Formula & Symmetry & Case & experiment & Functional & Remark & Result \\
\hline
HfCl4 & P-1 & neutral Cl vacancy (2-fold site), 30-atom cell & - & LDA & - & net spin magnetic moment per cell 1 μ_B; largest on-site spin moment 0.450 μ_B \\
rock salt LiCl & Fm$\bar{3}$m & (0 0 1) facet, 10.3 Å thin film & - & PBE+D3 & - & specific surface energy 0.37 J/m² \\
ScTaC2 & R-3m & S substituting for C, 1 in 14 & - & BLYP & doubtful: it includes the strain energy of another functional's geometry & energy of substitution -0.57 eV \\
In$_{2}$S$_{3}$ & R$\bar{3}$c & (10$\bar{1}$1) facet, 5.5 Å thin film & - & PBE & - & IP 6.10 eV \\
NbSb$_{2}$ & C2/m & - & - & PET-OMAD-S (machine-learned potential) & - & E$_{f}$ -0.33 eV atom⁻¹ \\
NbP & I4$_{1}$md & Se incorporated on the P sublattice, 10% Se substitution & - & SCAN & - & calculated energy separation between the highest filled and lowest empty states 0.000 eV \\
In2Ga2Se3Te & P3m1 & neutral In vacancy (next to 1 Ga and 3 Te), 32-atom cell, from the pure elements & - & MACE-MPA-0+D3(BJ) (machine-learned potential) & - & formation energy E$_{f}$ 1.16 eV \\
Zr$_{2}$Rh$_{2}$BiSb & R3m & Se incorporated on the Bi sublattice, 1-in-4 replacement & - & PBE & - & lattice parameter along the a axis 4.494 angstrom; lattice parameter c 22.05 angstrom; ⟨d$_{NN}$⟩ (dopant site, 4-fold coordination) 2.720 angstrom; atomic volume change ΔΩ/Ω$_{0}$ -1.173 % \\
orthorhombic CsAgCl$_{2}$ & - & (0 0 1) facet, 8.7 Å thin film & - & RPBE+D3(BJ) & doubtful: it includes the strain energy of another functional's geometry & specific surface energy 0.47 J/m² \\
Ru2Sb2TeS & P21 & - & - & revPBE & - & calculated bandgap energy 0.71 eV \\
NiAs-type CrTe & - & (11$\bar{2}$0) facet, 8.1 Å thin film & - & LDA & - & D(E) averaged from about 0.4 eV below to about 0.4 eV above E$_{F}$ 0.787 states/eV per atom; spin polarisation near the Fermi level 24.96 %; largest on-site spin moment 3.328 μ_B \\
wurtzite InN & P63mc & (11-20) surface, 5.3 Å film & InN (P63mc): electron affinity = 5.8 eV & PBEsol & - & conduction band minimum below the vacuum level 4.87 eV \\
FeGa$_{2}$F$_{9}$ & P$\bar{3}$m1 & - & - & PET-OMat-S (machine-learned potential) & - & bulk modulus B 104 GPa \\
alpha-Ta & - & (0 0 1) facet, 10.0 Å thin film & - & PBEsol & - & D(E) averaged from about 0.2 eV below to about 0.2 eV above E$_{F}$ 0.824 states/eV per atom \\
1T-HfSe$_{2}$ & - & atomically thin sheet, layer count 2 & - & rev-vdW-DF2 & - & conduction band minimum below the vacuum level 5.24 eV \\
TaSiC$_{2}$ & R3m & - & - & r2SCAN & - & D(E) averaged from about 0.4 eV below to about 0.4 eV above E$_{F}$ 0.315 states/eV per atom \\
CoNi$_{3}$Si$_{8}$ & Pm$\bar{3}$m & neutral Ni-on-Si antisite, 24-site supercell & - & LDA & - & D(E) averaged from about 0.4 eV below to about 0.4 eV above E$_{F}$ 0.318 states/eV per atom \\
1T-PtSSe & - & - & - & r2SCAN & doubtful: it includes the strain energy of another functional's geometry & E$_{f}$ -0.42 eV atom⁻¹ \\
tetragonal BaTiO$_{3}$ & - & - & band gap = 3.3 eV (n-type) & PBEsol & - & calculated widest gap in the density of states around E$_{F}$ 1.763 eV; calculated energy separation between the highest filled and lowest empty states 1.763 eV \\
hexagonal ZnSe & - & (10$\bar{1}$0) facet, 10.3 Å thin film & ZnSe (F-43m): ionisation energy = 6.82 eV (vacuum-cleaved surface) & LDA & - & IP 5.65 eV \\
InGa$_{3}$Se$_{3}$S & P3m1 & Si incorporated on the In sublattice, 1-in-4 replacement & - & PBE+D3(BJ) & - & lattice parameter along the a axis 3.771 angstrom; lattice parameter c 15.86 angstrom; ⟨d$_{NN}$⟩ (dopant site, 4-fold coordination) 2.382 angstrom; atomic volume change ΔΩ/Ω$_{0}$ -1.911 % \\
CrSbS$_{3}$ & P3m1 & - & - & LDA & doubtful: it includes the strain energy of another functional's geometry & E$_{f}$ -0.32 eV atom⁻¹ \\
WTi$_{3}$Si$_{2}$Ge$_{2}$ & Pm & Sb incorporated on the Si sublattice (next to 6 Si, 5 Ti and 1 W), 1-in-8 replacement & - & r2SCAN & - & lattice parameter along the a axis 4.960 angstrom; unit-cell parameter b 3.080 angstrom; lattice parameter c 8.177 angstrom; ⟨d$_{NN}$⟩ (dopant site, 12-fold coordination) 2.899 angstrom; atomic volume change ΔΩ/Ω$_{0}$ 1.903 % \\
MgCdSe2 & R3m & neutral Se vacancy (next to 3 Cd and 1 Mg), 28-atom cell, from the pure elements & - & PBE & - & formation energy E$_{f}$ 2.76 eV \\
Ta2VB6 & R-3m & neutral B interstitial, 36-atom cell & - & r2SCAN+SOC & - & D(E) averaged from about 0.4 eV below to about 0.4 eV above E$_{F}$ 0.366 states/eV per atom \\
ordered Ta$_{0.6}$Nb$_{0.4}$C & C2/m & neutral Ta-on-Nb antisite, 30-atom cell, chemical potentials of the pure elements & - & r2SCAN & doubtful: it includes the strain energy of another functional's geometry & formation energy E$_{f}$ -0.25 eV \\
ordered In$_{0.5}$Ga$_{0.5}$AlO$_3$ & R3 & neutral O-site vacancy (V$_{\mathrm{O}}$) (3-fold site), pure-element reservoirs, 40-atom supercell & - & SevenNet-0 (machine-learned potential) & - & formation energy E$_{f}$ 5.02 eV \\
Sc$_{2}$Au$_{2}$SnGe & P$\bar{4}$m2 & - & - & PBEsol & - & average volume per atom 21.0 A^3/atom \\
Si2Ge5C & P3m1 & neutral C-on-Si antisite (next to 4 Ge), 32-atom cell & - & PBEsol & - & average displacement of first-nearest-neighbor atoms away from the defect site -0.257 angstrom; maximum displacement of a host atom from its unrelaxed position 0.270 angstrom \\
LaWB4 & Cmmm & - & - & r2SCAN & - & E$_{f}$ -0.49 eV atom⁻¹ \\
CeZrO$_{2}$S$_{2}$ & R3m & atomically thin sheet, 1-layer & - & PBE & doubtful & electron effective mass 3.23 mₑ \\
MoB$_{2}$ & P6$_{3}$/mmc & - & MoB2 (C32, P6/mmm): density = 7.9 g/cm³ & PBEsol & - & lattice parameter along the a axis 2.907 angstrom; lattice parameter c 7.700 angstrom; volumetric mass density 6.931 g/cm^3; avg. NN distance r$_{NN}$ 1.944 angstrom; shortest nearest-neighbor distance 1.795 angstrom \\